KTiSe2 (space group #160) ((0001) in-plane biaxial strain of -3%) was studied in PBEsol, where its strain perpendicular to the (0001) plane equals 1.967 %.
Within rev-vdW-DF2, GeBiSbTe4 (space group #160) ((0001) in-plane biaxial strain of +1%) is found to have a strain perpendicular to the (0001) plane of -1.113 %.
MoReS3Se (space group #156) ((0001) in-plane biaxial strain of -1%) was studied in PBE+D3(BJ), where its strain perpendicular to the (0001) plane equals 0.860 %.
Within PBEsol, Sc2Y2AlN5 (space group #160) ((0001) in-plane biaxial strain of +0.75%) is found to have a strain perpendicular to the (0001) plane of -0.357 %.
3R-MoSe2 ((0001) in-plane biaxial strain of -0.75%) was studied in PBE+D3(BJ), where its strain perpendicular to the (0001) plane equals 0.469 %.
Within PBEsol, Ba3ZrRu2O9 (space group P63/mmc) (-2.4% biaxial strain in the (0001) plane) is found to have a strain perpendicular to the (0001) plane of 1.763 %.
InBP2 (space group #160) ((0001) in-plane biaxial strain of -2.4%) was studied in PBE, where its strain perpendicular to the (0001) plane equals 1.181 %.
Within LDA, ordered MgSi0.5Ge0.5O3 (space group #146) ((0001) in-plane biaxial strain of +0.5%) is found to have a strain perpendicular to the (0001) plane of -0.275 %.
Within PBE+D3(BJ), MgAl2SnO6 (space group #164) ((0001) in-plane biaxial strain of -1%) is found to have a strain perpendicular to the (0001) plane of 1.383 %.
HfMoSe4 (space group P-3m1) (+0.75% biaxial strain in the (0001) plane) was studied in PBE+D3(BJ), where its strain perpendicular to the (0001) plane equals -0.306 %.
YInGa2O6 (space group #164) ((0001) in-plane biaxial strain of +1.5%) was studied in PBEsol, where its strain perpendicular to the (0001) plane equals -1.655 %.
Within rev-vdW-DF2, ScGe2SbTe5 (space group P3m1) (-0.75% biaxial strain in the (0001) plane) is found to have a strain perpendicular to the (0001) plane of 0.587 %.
SnZrNb2S8 (space group #156) ((0001) in-plane biaxial strain of -0.8%) was studied in PBE+D3(BJ), where its strain perpendicular to the (0001) plane equals 0.346 %.
Within PBE, ordered In0.8Al0.2P (space group #160) ((0001) in-plane biaxial strain of -3%) is found to have a strain perpendicular to the (0001) plane of 1.712 %.
Within r2SCAN, TaW2N3 (space group #155) ((0001) in-plane biaxial strain of +1%) is found to have a strain perpendicular to the (0001) plane of -0.652 %.
Within PBEsol, NaBiS2 (space group #166) ((0001) in-plane biaxial strain of +1.5%) is found to have a strain perpendicular to the (0001) plane of -1.319 %.
AuCuSn2 (space group #164) ((0001) in-plane biaxial strain of +3%) was studied in PBEsol, where its strain perpendicular to the (0001) plane equals -1.735 %.
HfZrTiN3 (space group P3m1) (-1.5% biaxial strain in the (0001) plane) was studied in PBEsol, where its strain perpendicular to the (0001) plane equals 1.328 %.
Hf2W2AlC3 (space group #164) ((0001) in-plane biaxial strain of -1.5%) was studied in r2SCAN, where its strain perpendicular to the (0001) plane equals 0.976 %.
Zr2MoRh3 (space group #166) ((0001) in-plane biaxial strain of -1.5%) was studied in PBE, where its strain perpendicular to the (0001) plane equals 1.232 %.
Within r2SCAN, ordered In1.5Ga0.5S3 (space group #146) ((0001) in-plane biaxial strain of -1.5%) is found to have a strain perpendicular to the (0001) plane of 1.201 %.
Si6GeC5 (space group #157) ((0001) in-plane biaxial strain of +1%) was studied in PBE, where its strain perpendicular to the (0001) plane equals -0.204 %.
Mo6InS8 (space group R-3) (-0.75% biaxial strain in the (0001) plane) was studied in PBEsol, where its strain perpendicular to the (0001) plane equals 0.946 %.
Within PBE, Si6GeSn5 (space group #156) ((0001) in-plane biaxial strain of -1%) is found to have a strain perpendicular to the (0001) plane of 0.340 %.